Cr₂SrBaO₈ [R3̄, No. 148] was studied in r²SCAN, where its shear modulus equals 18.6 GPa, its Young's modulus equals 49.4 GPa, its Poisson's ratio equals 0.33, its density ρ equals 4.13 g/cm^3, its bulk modulus −V(∂P/∂V) equals 46.3 GPa and its elastic anisotropy (universal index) equals 2.3.
Sn₂In₂Au₃ [C2/m, No. 12] was studied in r²SCAN, where its shear modulus equals 15.3 GPa, its Young's modulus equals 42.6 GPa, its Poisson's ratio equals 0.39, its density ρ equals 10.5 g/cm^3, its bulk modulus −V(∂P/∂V) equals 61.5 GPa and its elastic anisotropy (universal index) equals 5.4.
Ni₂₀Hf₃B₆ [Fm3̄m, No. 225] was studied in r²SCAN, where its shear modulus equals 95.5 GPa, its Young's modulus equals 253 GPa, its Poisson's ratio equals 0.33, its density ρ equals 9.97 g/cm^3, its bulk modulus −V(∂P/∂V) equals 243 GPa and its elastic anisotropy (universal index) equals 0.00.
Within r²SCAN, Al₃AuSr [I4mm, No. 107] is found to have a shear modulus of 41.3 GPa, a Young's modulus of 104 GPa, a Poisson's ratio of 0.26, a density ρ of 5.67 g/cm^3, a bulk modulus −V(∂P/∂V) of 73.2 GPa and an elastic anisotropy (universal index) of 0.35.
Experimentally, FeO (Fm-3m) has a bulk modulus of 155 GPa (298 K). Experimentally, FeO (cubic, Fm-3m) has a shear modulus of 46.8 GPa (single crystal, isotropic average, zero-pressure intercept of linear fit below 4.7 GPa, GHz ultrasonic interferometry) and a density of 5.7 g/cm³ (298 K). FeO [C2/m] was studied in r2SCAN+U, where its shear modulus equals 56.2 GPa, its Young's modulus equals 151 GPa, its Poisson's ratio equals 0.34, its density ρ equals 5.75 g/cm^3, its bulk modulus −V(∂P/∂V) equals 142 GPa and its elastic anisotropy (universal index) equals 1.3.
AuSrSb [P6₃/mmc, No. 194] was studied in r2SCAN+rVV10, where its shear modulus equals 32.8 GPa, its Young's modulus equals 82.7 GPa, its Poisson's ratio equals 0.26, its density ρ equals 8.13 g/cm^3, its bulk modulus −V(∂P/∂V) equals 51.7 GPa and its elastic anisotropy (universal index) equals 0.58.
Within r²SCAN, Cu5Au4Ga [P-1] is found to have a shear modulus of 31.4 GPa, a Young's modulus of 88.1 GPa, a Poisson's ratio of 0.40, a density ρ of 13.6 g/cm^3, a bulk modulus −V(∂P/∂V) of 150 GPa and an elastic anisotropy (universal index) of 1.6.
Within r²SCAN, AgAsO₂ [C2, No. 5] is found to have a shear modulus of 16.9 GPa, a Young's modulus of 45.5 GPa, a Poisson's ratio of 0.34, a density ρ of 5.35 g/cm^3, a bulk modulus −V(∂P/∂V) of 47.2 GPa and an elastic anisotropy (universal index) of 1.3.
NiAu₂(CN)₈·8H₂O [P1̄, No. 2] was studied in r2SCAN+rVV10, where its shear modulus equals 8.7 GPa, its Young's modulus equals 23.0 GPa, its Poisson's ratio equals 0.32, its density ρ equals 2.67 g/cm^3, its bulk modulus −V(∂P/∂V) equals 17.3 GPa and its elastic anisotropy (universal index) equals 4.5.
Within r²SCAN, InMgY₂N [P4/mmm, No. 123] is found to have a shear modulus of 69.1 GPa, a Young's modulus of 165 GPa, a Poisson's ratio of 0.19, a density ρ of 5.38 g/cm^3, a bulk modulus −V(∂P/∂V) of 88.1 GPa and an elastic anisotropy (universal index) of 0.35.
Within r²SCAN, Zr4IrZn [I422] is found to have a shear modulus of 32.7 GPa, a Young's modulus of 90.4 GPa, a Poisson's ratio of 0.38, a density ρ of 8.67 g/cm^3, a bulk modulus −V(∂P/∂V) of 128 GPa and an elastic anisotropy (universal index) of 0.80.
Fe2HfAl [Fm-3m] was studied in r²SCAN, where its shear modulus equals 55.1 GPa, its Young's modulus equals 144 GPa, its Poisson's ratio equals 0.30, its density ρ equals 9.16 g/cm^3, its bulk modulus −V(∂P/∂V) equals 122 GPa and its elastic anisotropy (universal index) equals 0.15.
Cd₃TeSe₂ [Fdd2, No. 43] was studied in r2SCAN+rVV10, where its shear modulus equals 14.1 GPa, its Young's modulus equals 38.8 GPa, its Poisson's ratio equals 0.37, its density ρ equals 5.69 g/cm^3, its bulk modulus −V(∂P/∂V) equals 49.8 GPa and its elastic anisotropy (universal index) equals 1.2.
MnTiB₃ [Cmcm, No. 63] was studied in r²SCAN, where its shear modulus equals 231 GPa, its Young's modulus equals 525 GPa, its Poisson's ratio equals 0.14, its density ρ equals 5.28 g/cm^3, its bulk modulus −V(∂P/∂V) equals 238 GPa and its elastic anisotropy (universal index) equals 0.10.
Within r²SCAN, HfMn [Fd-3m] is found to have a shear modulus of 75.1 GPa, a Young's modulus of 180 GPa, a Poisson's ratio of 0.20, a density ρ of 11 g/cm^3, a bulk modulus −V(∂P/∂V) of 99.3 GPa and an elastic anisotropy (universal index) of 0.03.
Within r²SCAN, LaPt2B [P6222] is found to have a shear modulus of 35.0 GPa, a Young's modulus of 96.8 GPa, a Poisson's ratio of 0.38, a density ρ of 12.6 g/cm^3, a bulk modulus −V(∂P/∂V) of 135 GPa and an elastic anisotropy (universal index) of 0.07.
Within r²SCAN, CuAgGeSe₃ [Cc, No. 9] is found to have a shear modulus of 20.7 GPa, a Young's modulus of 55.5 GPa, a Poisson's ratio of 0.34, a density ρ of 5.66 g/cm^3, a bulk modulus −V(∂P/∂V) of 58.8 GPa and an elastic anisotropy (universal index) of 0.85.
Within r²SCAN, Ba3TeO6 [R-3] is found to have a shear modulus of 21.6 GPa, a Young's modulus of 59.6 GPa, a Poisson's ratio of 0.38, a density ρ of 5.63 g/cm^3, a bulk modulus −V(∂P/∂V) of 82.9 GPa and an elastic anisotropy (universal index) of 0.57.
PO₂F [P2₁2₁2₁, No. 19] was studied in r2SCAN+rVV10, where its shear modulus equals 18.9 GPa, its Young's modulus equals 45.6 GPa, its Poisson's ratio equals 0.21, its density ρ equals 2.80 g/cm^3, its bulk modulus −V(∂P/∂V) equals 20.8 GPa and its elastic anisotropy (universal index) equals 1.2.
Within r²SCAN, V₂AlTlO₈ [C2/m, No. 12] is found to have a shear modulus of 48.4 GPa, a Young's modulus of 124 GPa, a Poisson's ratio of 0.28, a density ρ of 5.07 g/cm^3, a bulk modulus −V(∂P/∂V) of 86.8 GPa and an elastic anisotropy (universal index) of 0.50.
Within r²SCAN, Y₆N₅ [C2/m, No. 12] is found to have a shear modulus of 102 GPa, a Young's modulus of 246 GPa, a Poisson's ratio of 0.20, a density ρ of 5.61 g/cm^3, a bulk modulus −V(∂P/∂V) of 138 GPa and an elastic anisotropy (universal index) of 0.01.
Within r²SCAN, Zn₅Ir₆Ge [Cmmm, No. 65] is found to have a shear modulus of 100 GPa, a Young's modulus of 263 GPa, a Poisson's ratio of 0.31, a density ρ of 15.8 g/cm^3, a bulk modulus −V(∂P/∂V) of 236 GPa and an elastic anisotropy (universal index) of 0.25.
SnCu₅As [P4/mmm, No. 123] was studied in r²SCAN, where its shear modulus equals 31.6 GPa, its Young's modulus equals 86.9 GPa, its Poisson's ratio equals 0.38, its density ρ equals 8.33 g/cm^3, its bulk modulus −V(∂P/∂V) equals 118 GPa and its elastic anisotropy (universal index) equals 1.0.
Al₂Pt₂PdFeTi₂ [P4̄m2, No. 115] was studied in r²SCAN, where its shear modulus equals 58.6 GPa, its Young's modulus equals 159 GPa, its Poisson's ratio equals 0.36, its density ρ equals 10 g/cm^3, its bulk modulus −V(∂P/∂V) equals 186 GPa and its elastic anisotropy (universal index) equals 1.6.
AgBaSi₃ [I4mm, No. 107] was studied in r²SCAN, where its shear modulus equals 43.8 GPa, its Young's modulus equals 109 GPa, its Poisson's ratio equals 0.24, its density ρ equals 5.20 g/cm^3, its bulk modulus −V(∂P/∂V) equals 70.6 GPa and its elastic anisotropy (universal index) equals 0.31.
Within r2SCAN+rVV10, HgAsP [R3m, No. 160] is found to have a shear modulus of 15.3 GPa, a Young's modulus of 39.3 GPa, a Poisson's ratio of 0.28, a density ρ of 6.85 g/cm^3, a bulk modulus −V(∂P/∂V) of 24.5 GPa and an elastic anisotropy (universal index) of 7.9.
Within r²SCAN, Pt₇Ni₂La₃ [R3̄m, No. 166] is found to have a shear modulus of 61.7 GPa, a Young's modulus of 164 GPa, a Poisson's ratio of 0.33, a density ρ of 14.2 g/cm^3, a bulk modulus −V(∂P/∂V) of 162 GPa and an elastic anisotropy (universal index) of 0.26.
Within r²SCAN, La2MnIr4P3 [P-4m2] is found to have a shear modulus of 82.7 GPa, a Young's modulus of 215 GPa, a Poisson's ratio of 0.30, a density ρ of 11.6 g/cm^3, a bulk modulus −V(∂P/∂V) of 180 GPa and an elastic anisotropy (universal index) of 0.12.
Experiment gives Al2CrS4 (spinel, Fd-3m) a density of 3.18 g/cm³ (X-ray density). Within r²SCAN, Al2CrS4 [Imma] is found to have a shear modulus of 42.7 GPa, a Young's modulus of 111 GPa, a Poisson's ratio of 0.30, a density ρ of 3.05 g/cm^3, a bulk modulus −V(∂P/∂V) of 90.0 GPa and an elastic anisotropy (universal index) of 0.68.
AuCuPtMg [Pmmm, No. 47] was studied in r²SCAN, where its shear modulus equals 64.6 GPa, its Young's modulus equals 170 GPa, its Poisson's ratio equals 0.31, its density ρ equals 13.4 g/cm^3, its bulk modulus −V(∂P/∂V) equals 151 GPa and its elastic anisotropy (universal index) equals 0.51.
Within r²SCAN, CoRuSi [P4/nmm] is found to have a shear modulus of 84.3 GPa, a Young's modulus of 225 GPa, a Poisson's ratio of 0.33, a density ρ of 8.53 g/cm^3, a bulk modulus −V(∂P/∂V) of 227 GPa and an elastic anisotropy (universal index) of 1.3.
Within r²SCAN, RuCr₄V₅ [P4/mmm, No. 123] is found to have a shear modulus of 77.9 GPa, a Young's modulus of 200 GPa, a Poisson's ratio of 0.28, a density ρ of 7.31 g/cm^3, a bulk modulus −V(∂P/∂V) of 153 GPa and an elastic anisotropy (universal index) of 0.78.